Calculated properties

| Compound | Case | Method | Remark | Result |
|---|---|---|---|---|
| (110) surface of copper, initially bare, with 8.4 chlorine atoms added per square nanometer | recoil ejection of Cu from the surface, 0 K, 0.72 nm² cell, Cu kicked outward along the normal, 7 Cu-Cu and 2 Cu-Cl bonds to the surface, 1.82 Å below the topmost atom | RPBE on r2SCAN geometries | the same calculation in r2SCAN missed its lab check on differences between elements' cohesive energies | frozen-geometry removal energy E_rem of neutral Cu 3.22 eV |
| (110) surface of tungsten, initially bare, with 3.5 oxygen atoms added per square nanometer | recoil ejection of W from the surface, 0 K, 0.85 nm² cell, W kicked outward along the normal, 10 W-W and 1 W-O bonds to the surface, 1.15 Å below the topmost atom | r2SCAN+rVV10 on r2SCAN geometries | the same calculation in r2SCAN missed its lab check on differences between elements' cohesive energies; the free atom's calculated spin isn't the real one's | frozen-geometry removal energy E_rem of neutral W 10.97 eV |
| surface formed when 6.3 Cl atoms per nm² are added to clean Ge(100) with p(2×2) dimer buckling | recoil ejection of GeCl from the surface, T = 0 K, supercell area 1.28 nm², outward normal recoil of the whole GeCl species, with its Ge atom 2.03 Å deeper than the topmost atom and 3 Ge–Ge bonds to the surface | r²SCAN | this method missed its lab check on differences between elements' cohesive energies | energy cost of removing a neutral GeCl group with both fragment and surface held rigid 4.82 eV |
| bare zinc-blende ZnS(110) | recoil ejection of S from the surface, momentum imparted along the outward normal to S lying 2.05 Å below the uppermost atom and held to the surface by 4 S-Zn bonds, 1.22 nm² surface cell at 0 K | HSE06 on r2SCAN geometries | not checked against measurements | frozen-geometry removal energy E_rem of neutral S 7.04 eV |
| F-modified α-Al2O3(0001) (O → 2 F, 5.1 nm⁻², from the bare surface) | recoil ejection of AlF from the surface, AlF kicked as a whole normal to and out of the surface, 2 Al-O and 2 Al-F bonds to the surface, Al lying 1.15 Å below the top atom, 1.37 nm² lateral cell, 0 K | RPBE on r2SCAN geometries | not checked against measurements | energy cost of removing a neutral AlF group with both fragment and surface held rigid 9.95 eV |
| TiN(100) with 3 Cl substituted for each N at 2.8 per nm², from the bare surface | recoil ejection of Ti from the surface, surface-normal outward recoil, Ti with 1 Ti-N / 4 Ti-Cl bonds to the surface, 0.48 Å below the topmost atom, lateral cell 0.71 nm², 0 K | RPBE on r2SCAN geometries | not checked against measurements; the free atom's calculated spin isn't the real one's | frozen-geometry removal energy E_rem of neutral Ti 9.35 eV |
| (-111) facet of monoclinic HfO2, bare before replacement of O by 2 F at 3.1 nm⁻² | recoil ejection of HfF from the surface, HfF (bridging ligands included) kicked normal to and out of the surface, 4 Hf-O, 2 Hf-F and 1 F-Hf bonds to the surface, Hf lying 1.78 Å below the top atom, 1.31 nm² lateral cell, 0 K | r2SCAN+rVV10 on r2SCAN geometries | not checked against measurements | energy cost of removing a neutral HfF group with both fragment and surface held rigid 22.34 eV |
| Si(110):H (1 H per top Si) + 2.4 HF/nm² | recoil ejection of H from the surface, H coordinated to 1 Si of the surface, topmost atom 0.70 Å higher, H kicked straight out along the normal, lateral cell area 1.25 nm², 0 K | HSE06 on r2SCAN geometries | the same calculation in r2SCAN missed its lab check on differences between elements' cohesive energies | frozen-geometry removal energy E_rem of neutral H 3.63 eV |
| (100) surface of molybdenum, initially bare, with 1.3 sulfur atoms added per square nanometer | recoil ejection of Mo from the surface, 0 K, 0.79 nm² cell, Mo kicked outward along the normal, 9 Mo-Mo and 1 Mo-S bonds to the surface, 1.42 Å below the topmost atom | RPBE on r2SCAN geometries | the same calculation in r2SCAN missed its lab check on differences between elements' cohesive energies | frozen-geometry removal energy E_rem of neutral Mo 6.42 eV |
| rearranged form of amorphous SiO2 with free OH, then modified (added HCl: 2.8 per nm²) | recoil ejection of H from the surface, kick along the outward normal to the H atom and not to its ligands, which has 1 H-Cl bond to the surface or its ligands and lies 0.90 Å below the highest atom, 1.45 nm² cell at 0 K | HSE06 on r2SCAN geometries | not checked against measurements; a learned potential made the glass | frozen-geometry removal energy E_rem of neutral H 4.71 eV |
| monolayer of MoS2, then modified (S replaced by 2 O: 11.5 per nm²) | recoil ejection of MoO4 from the surface, outward kick normal to the surface on all of MoO4 including shared ligands, 2 Mo-O and 3 O-Mo bonds to the surface, Mo 1.85 Å below the highest atom, A = 1.40 nm², T = 0 K | HSE06 on r2SCAN geometries | not checked against measurements | energy cost of removing a neutral MoO4 group with both fragment and surface held rigid 15.51 eV |
| fluorinated anatase TiO2(001), with 4.7 terminal F per nm² | recoil ejection of O from the surface, kick along the outward normal to the O atom, which has 3 O-Ti bonds to the surface and lies 1.90 Å below the highest atom, 1.28 nm² cell at 0 K | HSE06 on r2SCAN geometries | not checked against measurements | frozen-geometry removal energy E_rem of neutral O 8.31 eV |
| (110) surface of aluminum, initially bare, with 8.9 fluorine atoms added per square nanometer | recoil ejection of AlF from the surface, kick along the outward normal to the group AlF as a whole with ligands that it shared with its neighbours, which has 7 Al-Al and 1 F-Al bonds to the surface and whose Al lies 4.31 Å below the highest atom, 0.90 nm² cell at 0 K | RPBE on r2SCAN geometries | the same calculation in r2SCAN missed its lab check on differences between elements' cohesive energies | energy cost of removing a neutral AlF group with both fragment and surface held rigid 3.42 eV |
| H/Si0.5Ge0.5(100)-(2×1) (1 H per dimer atom) + HF (2.4 nm⁻²) | recoil ejection of H from the surface, H coordinated to 1 Ge of the surface, topmost atom 1.66 Å higher, H kicked straight out along the normal, lateral cell area 1.22 nm², 0 K | HSE06 on r2SCAN geometries | not checked against measurements | frozen-geometry removal energy E_rem of neutral H 3.17 eV |
| GaAs(100)-(2×2), ending in As-S pairs | recoil ejection of As from the surface, kick along the outward normal to the As atom, which has 2 As-Ga and 1 As-S bonds to the surface and is outermost, 1.28 nm² cell at 0 K | HSE06 on r2SCAN geometries | not checked against measurements | frozen-geometry removal energy E_rem of neutral As 5.08 eV |
| unpassivated a-InGaZnO4 | recoil ejection of Ga from the surface, momentum imparted along the outward normal to Ga lying 1.28 Å below the uppermost atom and held to the surface by 4 Ga-O bonds, 1.16 nm² surface cell at 0 K | RPBE on r2SCAN geometries | not checked against measurements; a learned potential made the glass | frozen-geometry removal energy E_rem of neutral Ga 10.29 eV |
| MgO(100) with 2 F substituted for each O at 2.8 per nm², from the bare surface | recoil ejection of F from the surface, momentum imparted along the outward normal to F lying 2.01 Å below the uppermost atom and held to the surface by 4 F-Mg bonds, 1.41 nm² surface cell at 0 K | HSE06 on r2SCAN geometries | not checked against measurements | frozen-geometry removal energy E_rem of neutral F 7.40 eV |
| initially bare cubic TaN(100), then modified (N replaced by O: 5.2 per nm²) | recoil ejection of O from the surface, kick along the outward normal to the O atom, which has 2 O-Ta bonds to the surface and is outermost, 0.77 nm² cell at 0 K | RPBE on r2SCAN geometries | not checked against measurements | frozen-geometry removal energy E_rem of neutral O 7.78 eV |
| bare InP(110) | recoil ejection of P from the surface, kick along the outward normal to the P atom, which has 3 P-In bonds to the surface and lies 0.01 Å below the highest atom, 1.47 nm² cell at 0 K | HSE06 on r2SCAN geometries | not checked against measurements | frozen-geometry removal energy E_rem of neutral P 5.44 eV |
| NH2/NH-terminated a-Si3N4, reconstructed, then dosed with HF at 3.4 nm⁻² | recoil ejection of SiF(NH2) from the surface, 1.16 nm² cell, 0 K, initial velocity along the outward normal given to the whole SiF(NH2) unit, which is anchored by 2 Si-N bonds and whose Si sits 2.02 Å below the top atom | r²SCAN | not checked against measurements; a learned potential made the glass | energy cost of removing a neutral SiF(NH2) group with both fragment and surface held rigid 8.57 eV |
| pristine Ir(111) | recoil ejection of Ir from the surface, outermost Ir with 9 Ir–Ir bonds to the surface, kicked 25° from the outward normal at a random open azimuth, 0.76 nm² cell, 0 K | r2SCAN+rVV10 on r2SCAN geometries | the same calculation in r2SCAN missed its lab check on differences between elements' cohesive energies | frozen-geometry removal energy E_rem of neutral Ir 9.40 eV |
| wurtzite ZnO(10-10), initially bare, with O replaced by 2 Cl at 1.5 per nm² | recoil ejection of Zn from the surface, surface-normal outward recoil, Zn with 2 Zn-O / 2 Zn-Cl bonds to the surface, 2.85 Å below the topmost atom, lateral cell 1.34 nm², 0 K | r2SCAN+rVV10 on r2SCAN geometries | not checked against measurements | frozen-geometry removal energy E_rem of neutral Zn 7.38 eV |
| amorphous Si2N2O whose surface holds 1.7 NH2, 3.4 OH and 3.4 NH per square nanometre | recoil ejection of H from the surface, PKA: outermost H with 1 H–N bond to the surface, direction: outward normal, cell: 1.18 nm², temperature: 0 K | RPBE on r2SCAN geometries | not checked against measurements; a learned potential made the glass | frozen-geometry removal energy E_rem of neutral H 4.95 eV |